[r2SCAN meta-GGA] diopside (CaMgSi₂O₆) (C2/c), +2% biaxial strain in the (001) plane: hole mass (harmonic mean over directions) = 1.899 m_e
[GLLB-SC] GeSSe, nanosheet: hole mass (harmonic mean over directions) = 0.643 m_e
[PBE+D3] tetragonal Li₂Ag₂SeTe (P4mm): hole mass (harmonic mean over directions) = 0.344 m_e, shear modulus (Hill average) = 12.74 GPa, Young's modulus (Hill average) = 34.26 GPa, elastic constant C11 = 70.33 GPa, elastic constant C12 = 20.46 GPa
[DFT (PBEsol)] In3Ga2AlP6 (Cm): hole mass (harmonic mean over directions) = 0.199 m_e
[WC] GeHf3O8 (C2) (remark: doubtful): hole mass (harmonic mean over directions) = 1.880 m_e
[DFT (PBEsol)] tetragonal Ba₄CaSn₅O₁₅ (P4/mmm): hole mass (harmonic mean over directions) = 1.195 m_e
[SCAN] rhombohedral In₂Al₃P₃As₂ (R3m), +2.4% biaxial strain in the (0001) plane: hole mass (harmonic mean over directions) = 0.329 m_e
[r2SCAN meta-GGA] cubic Pb₂HfSnO₆ (Fm3̄m) (remark: doubtful): hole mass (harmonic mean over directions) = 0.829 m_e
[DFT-LDA] trigonal PbZnS₂ (P3m1): hole mass (harmonic mean over directions) = 0.496 m_e
[r2SCAN meta-GGA] hexagonal ordered W₀.₅Mo₀.₅Se₂ (P6̄m2), +1.5% biaxial strain in the (0001) plane, other dimensions held: hole mass (harmonic mean over directions) = 0.775 m_e
[DFT (PBE)] monoclinic Sc₂In₂YAlN₆ (Cm) (remark: doubtful): hole mass (harmonic mean over directions) = 2.717 m_e
[r2SCAN meta-GGA] rhombohedral ScAlIn₂O₆ (R3) (remark: doubtful): hole mass (harmonic mean over directions) = 2.681 m_e
[DFT (PBEsol)] orthorhombic HfZrTi₂O₈ (C222), +0.8% uniaxial strain along [001] (remark: doubtful): hole mass (harmonic mean over directions) = 2.511 m_e
[RPBE] trigonal CdZn₂S₃ (P3m1), -3.6% uniaxial strain along [1-100]: hole mass (harmonic mean over directions) = 0.551 m_e
[DFT (PBE)] rhombohedral GeSi₁₃ (R3m), -2% biaxial strain in the (0001) plane: hole mass (harmonic mean over directions) = 0.233 m_e, energy relative to the unstrained cell = 11.07 meV/atom, mean in-plane stress, positive in tension = -4.432 GPa
[PBE+D4] Mg3Zn2O5 (C2/m), +1.6% biaxial strain in the (001) plane (remark: doubtful): hole mass (harmonic mean over directions) = 0.982 m_e
[DFT (PBEsol)] orthorhombic ordered Hf₀.₇₅Zr₀.₂₅O₂ (Pmm2) (remark: doubtful): hole mass (harmonic mean over directions) = 1.328 m_e
[DFT (PBE)] tetragonal KMgLaN₂ (P4̄m2), at 3 GPa (remark: doubtful: the gap is so narrow that the bands may be inverted): hole mass (harmonic mean over directions) = 1.242 m_e
[r2SCAN meta-GGA] NaCl-type CsF: hole mass (harmonic mean over directions) = 1.964 m_e
[DFT (PBE)] monoclinic CdAlS₂Cl (P2/m): hole mass (harmonic mean over directions) = 0.775 m_e
[revTPSS] rhombohedral LiInS₂ (R3m): hole mass (harmonic mean over directions) = 0.797 m_e
[DFT (PBEsol)] tetragonal AlPO₄ (I4̄): hole mass (harmonic mean over directions) = 3.917 m_e
[DFT (PBEsol)] trigonal Ga₂AlSb₃ (P3m1) (remark: doubtful: the gap is so narrow that the bands may be inverted): hole mass (harmonic mean over directions) = 0.049 m_e
[r2SCAN meta-GGA] monoclinic YScTaNbO₈ (P2): hole mass (harmonic mean over directions) = 2.042 m_e